r²SCAN gives monoclinic Li3Rh2PuS6 (C2/m) a band centre from the valence band top (filled shells, S 3p) of -4.05 eV.
r2SCAN+rVV10 predicts that monoclinic RbGaBr3 (P21/c) has a band centre from the valence band top (filled shells, Br 4p) of -1.91 eV.
r2SCAN+rVV10 predicts that orthorhombic CaLaAgSe2S (Cmcm) has a band centre from the valence band top (filled shells, Se 4p) of -1.94 eV, an electrons per atom (filled shells, S 3p) of 5.0 and a band centre from the valence band top (filled shells, S 3p) of -2.70 eV.
r2SCAN+rVV10 gives monoclinic Li2ThTe3 (C2/m) a band centre from the valence band top (filled shells, Te 5p) of -1.56 eV.